DFT results

Formula & Symmetry & Case & Theory & Remark & Magnetic moment per atom [μB/atom] \\
\hline
CoPt$_7$ & I4/mmm, tetragonal & (001) biaxial strain, ε = +1.6% & AM05 & - & 0.44 \\
GdCoIn5 & P4/mmm & - & GGA-PBEsol & - & 0.99 \\
C10H10FeN4O10 & P-1 & - & mTASK & - & 0.11 \\
Co$_5$Ti$_3$ & Cmmm, orthorhombic & [001] axis strained uniaxially by -0.5% & BEEF-vdW & - & 0.10 \\
MnTiF$_6$ (manganese(II) hexafluorotitanate) & Fm$\bar{3}$m, cubic & - & PBEsol+SOC & - & 0.62 \\
Ga$_5$HfMn$_2$ & I4/mmm, tetragonal & magnetic moments reversed on every other (100) plane & BEEF-vdW & - & 0.00 \\
Ag$_3$Sc$_3$Te$_8$V & R$\bar{3}$m, rhombohedral & under 1.5 GPa pressure & r²SCAN & - & 0.11 \\
SrInVF6 & P312 & on the lattice of CaInVF6 & r²SCAN & - & 0.22 \\
Mg$_3$MnN$_2$O & P4/mmm, tetragonal & - & rVV10 & - & 0.39 \\
FeMnNiPt & P4mm, tetragonal & under 12 GPa pressure & GGA-PBEsol & not the ground state; doubtful: the cell's symmetry or starting geometry may have kept it from a lower structure & 1.30 \\
CeMnCuGe2 & I-4m2 & - & r²SCAN & doubtful: the cell isn't fully relaxed & 0.89 \\
Br$_3$Cs$_2$I$_3$Mo & P$\bar{3}$m1, trigonal & (0001) biaxial strain, ε = +2% & r²SCAN+rVV10 & - & 0.22 \\